## Pca2₁ HfO2 with In on 6.25% and Ta on 6.25% of the cation sites, stress-free, one quasi-random Hf28In2Ta2O64 cell, uniform polarization reversal with the polar and spacer layers swapping roles
LDA results
remark: the same calculation in r2SCAN+rVV10 missed its lab check; real films switch at far lower fields
forward-switching intrinsic E_c, from the steepest gradient of the energy–polarization path: 19.3 MV/cm
intrinsic coercive field from max. dE/dP along the path, backward switching: 18.7 MV/cm

## polar Pca2₁ Hf0.5Zr0.5O2 containing Gd on 6.25% of cation sites together with compensating O-site vacancies on 1.56% of O sites, (111) film at -1% biaxial strain, one quasi-random Hf15Zr15Gd2O63 cell, uniform polarization reversal with the polar and spacer layers swapping roles
r2SCAN+rVV10 results
remark: this method missed its lab check; real films switch at far lower fields
forward-switching intrinsic E_c, from the steepest gradient of the energy–polarization path: 10.3 MV/cm
intrinsic coercive field from max. dE/dP along the path, backward switching: 7.8 MV/cm

## polar orthorhombic (Pca21) ZrO2 with Y on 6.25% of the cation sites and compensating vacancies on 1.56% of the O sites, (001) film at +1% biaxial strain, one quasi-random Zr30Y2O63 cell, uniform polarization reversal through the tetragonal structure
r2SCAN+rVV10 results
remark: this method missed its lab check; the tetragonal structure is no minimum here, so the path may pass by others; real films switch at far lower fields
forward-switching intrinsic E_c, from the steepest gradient of the energy–polarization path: 7.7 MV/cm
intrinsic coercive field from max. dE/dP along the path, backward switching: 6.2 MV/cm

## polar Pca2₁ phase of Hf0.5Zr0.5O2 with 6.25 cat.% Ti, (111) film at -3% biaxial strain, one quasi-random Hf15Zr15Ti2O64 cell, uniform polarization reversal with oxygen crossing the cation planes, through Pbcm
PBEsol results
remark: the same calculation in r2SCAN+rVV10 missed its lab check; real films switch at far lower fields
forward-switching intrinsic E_c, from the steepest gradient of the energy–polarization path: 14.7 MV/cm
intrinsic coercive field from max. dE/dP along the path, backward switching: 13.5 MV/cm

## Pca2₁ HfO2 with Al on 6.25% and Ta on 6.25% of the cation sites, stress-free, one quasi-random Hf28Al2Ta2O64 cell, uniform polarization reversal with oxygen crossing the cation planes, through Pbcm
r2SCAN+rVV10 results
remark: this method missed its lab check; real films switch at far lower fields
forward-switching intrinsic E_c, from the steepest gradient of the energy–polarization path: 16.3 MV/cm
intrinsic coercive field from max. dE/dP along the path, backward switching: 16.6 MV/cm

## wurtzite Al0.67Sc0.33N with 4.17% B on the cation sublattice, stress-free, one quasi-random Al30Sc16B2N48 cell, uniform polarization reversal through the layered hexagonal structure
LDA results
remark: the same calculation in r2SCAN+rVV10 missed its lab check; real films switch at far lower fields
forward-switching intrinsic E_c, from the steepest gradient of the energy–polarization path: 11.6 MV/cm
intrinsic coercive field from max. dE/dP along the path, backward switching: 11.6 MV/cm

## polar o-phase of Hf0.5Zr0.5O2 (Pca2₁), (001) film at -3% biaxial strain, one quasi-random Hf16Zr16O64 cell, uniform polarization reversal with oxygen crossing the cation planes, through Pbcm
PBEsol results
remark: the same calculation in r2SCAN+rVV10 missed its lab check; real films switch at far lower fields
forward-switching intrinsic E_c, from the steepest gradient of the energy–polarization path: 19.2 MV/cm
intrinsic coercive field from max. dE/dP along the path, backward switching: 19.2 MV/cm

## polar orthorhombic (Pca21) HfO2 with Y on 3.12% of the cation sites, Sc on 3.12% of the cation sites and compensating vacancies on 1.56% of the O sites, stress-free, one quasi-random Hf30YScO63 cell, uniform polarization reversal through the tetragonal structure
LDA results
remark: the same calculation in r2SCAN+rVV10 missed its lab check; real films switch at far lower fields
forward-switching intrinsic E_c, from the steepest gradient of the energy–polarization path: 14.7 MV/cm
intrinsic coercive field from max. dE/dP along the path, backward switching: 13.7 MV/cm

## polar Pca2₁ HfO2 containing Ca on 3.12% of cation sites together with compensating O-site vacancies on 1.56% of O sites, (001) film at -3% biaxial strain, one quasi-random Hf31CaO63 cell, uniform polarization reversal with oxygen crossing the cation planes, through Pbcm
r2SCAN results
remark: the same calculation in r2SCAN+rVV10 missed its lab check; real films switch at far lower fields
forward-switching intrinsic E_c, from the steepest gradient of the energy–polarization path: 21.7 MV/cm
intrinsic coercive field from max. dE/dP along the path, backward switching: 21.0 MV/cm

## wurtzite GaN with 25% Sc on the cation sublattice, (0001) film at +1% biaxial strain, one quasi-random Ga36Sc12N48 cell, uniform polarization reversal through the layered hexagonal structure
r2SCAN results
remark: the same calculation in r2SCAN+rVV10 missed its lab check; real films switch at far lower fields
forward-switching intrinsic E_c, from the steepest gradient of the energy–polarization path: 27.0 MV/cm
intrinsic coercive field from max. dE/dP along the path, backward switching: 27.1 MV/cm

## polar o-phase (Pca21) Hf0.5Zr0.5O2 containing uncompensated O vacancies at a site concentration of 3.12%, stress-free, one quasi-random Hf16Zr16O62 cell, uniform polarization reversal with oxygen crossing the cation planes, through Pbcm
r2SCAN results
remark: the same calculation in r2SCAN+rVV10 missed its lab check; real films switch at far lower fields
forward-switching intrinsic E_c, from the steepest gradient of the energy–polarization path: 15.3 MV/cm
intrinsic coercive field from max. dE/dP along the path, backward switching: 15.2 MV/cm

## Pca2₁ ZrO2 with In on 3.12% and Nb on 3.12% of the cation sites, stress-free, one quasi-random Zr30InNbO64 cell, uniform polarization reversal with oxygen crossing the cation planes, through Pbcm
LDA results
remark: the same calculation in r2SCAN+rVV10 missed its lab check; real films switch at far lower fields
forward-switching intrinsic E_c, from the steepest gradient of the energy–polarization path: 14.2 MV/cm
intrinsic coercive field from max. dE/dP along the path, backward switching: 14.2 MV/cm

## polar orthorhombic (Pca2_1) ZrO2, Sn on 6.25% of cation sites, uncompensated O vacancies on 1.56% of O sites, stress-free, one quasi-random Zr30Sn2O63 cell, uniform polarization reversal through the tetragonal structure
r2SCAN results
remark: the same calculation in r2SCAN+rVV10 missed its lab check; real films switch at far lower fields
forward-switching intrinsic E_c, from the steepest gradient of the energy–polarization path: 6.8 MV/cm
intrinsic coercive field from max. dE/dP along the path, backward switching: 4.5 MV/cm

## polar Pca2₁ phase of ZrO2 with 6.25 cat.% Ce, (001) film at -2% biaxial strain, one quasi-random Zr30Ce2O64 cell, uniform polarization reversal through the tetragonal structure
r2SCAN+rVV10 results
remark: this method missed its lab check; real films switch at far lower fields
forward-switching intrinsic E_c, from the steepest gradient of the energy–polarization path: 9.4 MV/cm
intrinsic coercive field from max. dE/dP along the path, backward switching: 8.9 MV/cm

## polar orthorhombic (Pca2_1) ZrO2, Sn on 3.12% of cation sites, uncompensated O vacancies on 1.56% of O sites, stress-free, one quasi-random Zr31SnO63 cell, uniform polarization reversal through the tetragonal structure
LDA results
remark: the same calculation in r2SCAN+rVV10 missed its lab check; real films switch at far lower fields
forward-switching intrinsic E_c, from the steepest gradient of the energy–polarization path: 8.6 MV/cm
intrinsic coercive field from max. dE/dP along the path, backward switching: 6.8 MV/cm